r2SCAN gives WSi<sub>2</sub> (I4/mmm) (C11b-type, sheared along [100] on the (011) plane, remaining stresses relaxed to zero) (remark: past the first instability in r2SCAN) a lowest phonon frequency at 17.5% shear strain (small-supercell wavevectors, translational modes excluded, negative if imaginary) of -1.66 THz.

r2SCAN predicts that GaAs (F-43m) (fully relaxed (110)[001] shear deformation) has a lowest phonon frequency at 28% shear strain (small-supercell wavevectors, translational modes excluded, negative if imaginary) of 1.64 THz.

r2SCAN gives ZnO (P6<sub>3</sub>mc) (wurtzite phase, under uniaxial tensile stress in the [2-1-10] direction) a lowest normal-mode frequency of a small supercell at tensile strain ε = 17.5% (centre-of-mass translations omitted, negative for an unstable mode) of 1.91 THz.

r2SCAN gives CoSi<sub>2</sub> (Fm-3m) (C1 (fluorite) structure, fully relaxed tensile deformation in the [210] direction) (remark: past the first instability in r2SCAN) a lowest normal-mode frequency of a small supercell at tensile strain ε = 12.5% (centre-of-mass translations omitted, negative for an unstable mode) of -1.29 THz, a lowest normal-mode frequency of a small supercell at tensile strain ε = 20% (centre-of-mass translations omitted, negative for an unstable mode) of -2.24 THz and a lowest normal-mode frequency of a small supercell at tensile strain ε = 30% (centre-of-mass translations omitted, negative for an unstable mode) of -3.41 THz.

r2SCAN predicts that Al (Fm-3m) ((111)[11-2] shear superimposed on a constant hydrostatic tensile stress of 2 GPa, other stress components relaxed, stress and strain relative to the hydrostatic state) (remark: past the first instability in r2SCAN) has a lowest phonon frequency at 17.5% shear strain (small-supercell wavevectors, translational modes excluded, negative if imaginary) of -1.61 THz.

r2SCAN predicts that AlN (P6<sub>3</sub>mc) (B4 phase, fixed isotropic pressure 4 GPa, shear plane (0001), shear direction [1-100], all other stresses relaxed, hydrostatic state as the reference for stress and strain) has a lowest phonon frequency at 24.5% shear strain (small-supercell wavevectors, translational modes excluded, negative if imaginary) of 3.18 THz.

r2SCAN predicts that TaN (P-6m2) (WC-type, uniaxial tension along [2-1-10], other stress components relaxed) has a lowest normal-mode frequency of a small supercell at tensile strain ε = 20% (centre-of-mass translations omitted, negative for an unstable mode) of 1.69 THz.

r2SCAN predicts that Ru (P63/mmc) (in hydrostatic tension) has a lowest phonon frequency on a small supercell's q-grid at mean linear strain ε = 6% (zone-centre acoustic modes omitted, negative for an unstable mode) of 2.49 THz and a lowest phonon frequency on a small supercell's q-grid at mean linear strain ε = 8% (zone-centre acoustic modes omitted, negative for an unstable mode) of 0.56 THz.

r2SCAN gives RuAl (Pm-3m) (in shear on (110) along [001], other stresses relaxed) (remark: run without spin, though a magnetic state lies lower at the highest stress; past the first instability in r2SCAN) a lowest phonon frequency at 21% shear strain (small-supercell wavevectors, translational modes excluded, negative if imaginary) of -2.46 THz.

r2SCAN gives C (Fd-3m) (compression ∥ [110], all other σ<sub>ij</sub> = 0) a minimum phonon frequency over q-points commensurate with a small supercell at a compressive strain of 22% (excluding acoustic modes at Γ, imaginary given as negative) of 15.21 THz.

r2SCAN predicts that Si<sub>3</sub>N<sub>4</sub> (P6<sub>3</sub>/m) (β-Si<sub>3</sub>N<sub>4</sub> structure, uniaxial tensile stress along [10-10]) has a lowest normal-mode frequency of a small supercell at tensile strain ε = 20% (centre-of-mass translations omitted, negative for an unstable mode) of 4.87 THz.

r2SCAN gives Ga<sub>2</sub>O<sub>3</sub> (C2/m) (β-Ga2O3 structure, b < c < a, β = 104°, uniaxial strain perpendicular to (001), in-plane lattice parameters fixed) a lowest normal-mode frequency of a small supercell at tensile strain ε = 7.5% (centre-of-mass translations omitted, negative for an unstable mode) of 2.88 THz and a lowest normal-mode frequency of a small supercell at tensile strain ε = 9% (centre-of-mass translations omitted, negative for an unstable mode) of 2.65 THz.

r2SCAN gives HfO<sub>2</sub> (P2<sub>1</sub>/c) (baddeleyite phase, a < b < c, β = 100°, equibiaxial tensile strain in the (100) plane, relaxed along the plane normal) a lowest normal-mode frequency of a small supercell at biaxial strain ε = 4.8% (centre-of-mass translations omitted, negative for an unstable mode) of 2.39 THz.

r2SCAN gives Al<sub>2</sub>O<sub>3</sub> (R-3c) (corundum phase, relaxed shear deformation on the (0001) plane in the [-1100] direction) a lowest phonon frequency at 14% shear strain (small-supercell wavevectors, translational modes excluded, negative if imaginary) of 5.37 THz and a lowest phonon frequency at 17.5% shear strain (small-supercell wavevectors, translational modes excluded, negative if imaginary) of 3.08 THz.

r2SCAN gives Ta (Im-3m) (strained along the (111) plane normal, no lateral cell relaxation) (remark: past the first instability in r2SCAN) a lowest normal-mode frequency of a small supercell at tensile strain ε = 27% (centre-of-mass translations omitted, negative for an unstable mode) of -0.84 THz, a lowest normal-mode frequency of a small supercell at tensile strain ε = 30% (centre-of-mass translations omitted, negative for an unstable mode) of -1.10 THz and a lowest normal-mode frequency of a small supercell at tensile strain ε = 33% (centre-of-mass translations omitted, negative for an unstable mode) of -1.23 THz.

r2SCAN gives MoSi<sub>2</sub> (I4/mmm) (C11b-type, sheared along [100] on the (001) plane, remaining stresses relaxed to zero) a lowest phonon frequency at 21% shear strain (small-supercell wavevectors, translational modes excluded, negative if imaginary) of 0.73 THz.

r2SCAN gives LiNbO<sub>3</sub> (R3c) (LiNbO<sub>3</sub>-type, uniaxial tension along [0001], other stress components relaxed) a lowest normal-mode frequency of a small supercell at tensile strain ε = 10% (centre-of-mass translations omitted, negative for an unstable mode) of 3.24 THz.

r2SCAN predicts that W (Im-3m) (compression ∥ [100], all other σ<sub>ij</sub> = 0) has a minimum phonon frequency over q-points commensurate with a small supercell at a compressive strain of 10% (excluding acoustic modes at Γ, imaginary given as negative) of 2.86 THz.

r2SCAN gives Au (Fm-3m) (in shear on (111) along [-1-12], other stresses relaxed) (remark: past the first instability in r2SCAN) a lowest phonon frequency at 10.5% shear strain (small-supercell wavevectors, translational modes excluded, negative if imaginary) of 0.94 THz and a lowest phonon frequency at 12.2% shear strain (small-supercell wavevectors, translational modes excluded, negative if imaginary) of 0.80 THz.

r2SCAN gives NiAl (Pm-3m) (fully relaxed (110)[001] shear deformation) a lowest phonon frequency at 14% shear strain (small-supercell wavevectors, translational modes excluded, negative if imaginary) of 2.09 THz and a lowest phonon frequency at 17.5% shear strain (small-supercell wavevectors, translational modes excluded, negative if imaginary) of 1.29 THz.

r2SCAN gives TiN (Fm-3m) (in shear on (110) along [1-10], other stresses relaxed) (remark: past the first instability in r2SCAN) a lowest phonon frequency at 14% shear strain (small-supercell wavevectors, translational modes excluded, negative if imaginary) of -2.08 THz and a lowest phonon frequency at 17.5% shear strain (small-supercell wavevectors, translational modes excluded, negative if imaginary) of -6.67 THz.

r2SCAN gives LiTaO<sub>3</sub> (R3c) (LiNbO<sub>3</sub> prototype, fully relaxed shear in the (0001)[-1100] slip system) (remark: past the first instability in r2SCAN) a lowest phonon frequency at 17.5% shear strain (small-supercell wavevectors, translational modes excluded, negative if imaginary) of 2.34 THz.

r2SCAN predicts that GeTe (R3m) (polar rhombohedral structure, in tension along [0001], other stresses relaxed) has a lowest normal-mode frequency of a small supercell at tensile strain ε = 10% (centre-of-mass translations omitted, negative for an unstable mode) of 1.13 THz.

r2SCAN predicts that ZrN (Fm-3m) (under uniaxial tension along [100], all other stress components relaxed) has a lowest normal-mode frequency of a small supercell at tensile strain ε = 5% (centre-of-mass translations omitted, negative for an unstable mode) of 2.97 THz and a lowest normal-mode frequency of a small supercell at tensile strain ε = 7.5% (centre-of-mass translations omitted, negative for an unstable mode) of 2.14 THz.